Simulation summary

DFT (PBEsol) predicts that a (100)-oriented Pd3InSn surface (C2/m, #12) (film 14.6 angstroms in thickness) has a theoretical electronic band gap of 0.0 eV.
PET-OMat-S (machine-learned potential) gives a (101)-oriented TaAs2 surface (I4/mmm, #139) (film 9.5 angstroms in thickness) a surface energy γ of 0.6 J/m2.
BEEF-vdW predicts that a (110) slab of ZrAuGa (~13 Å thick) has an E_vac − E_F of 4.1 eV.
WC predicts that the (100) surface of ZrTiSi (P4/nmm) (3.8 Å film) has an E_vac − E_F of 3.1 eV.
r2SCAN meta-GGA gives a Pb_Sb center in SbTeSe (C2/m, #12) (1 of 12 replaced) a length of lattice vector a of 14.39 Å, a b of 4.197 Å, a unit-cell parameter c of 6.955 Å, an average bond length at the dopant site (6 nearest neighbors) of 3.109 Å and a relative change in mean atomic volume of -0.104 %.
r²SCAN+rVV10 predicts that a (100)-oriented Pb5Se2Te3 surface (Immm, #71) (film 8.9 angstroms in thickness) (remark: doubtful: the cells may differ in a second way, such as a distortion that only some of them made, so their differences needn't come from the stated change) has an ionisation energy of 4.8 eV.
DFT (PBEsol) gives PtNi2Cu3 (R-3m, #166) a net spin moment of 0.1 μB/atom.
rev-vdW-DF2 predicts that an As_Te center (site 2 of 2) in Pt2SSe2Te (Pm, #6) (1 of 4 replaced) has a density of states within about 0.4 eV of the Fermi energy of 0.230 states/eV per atom.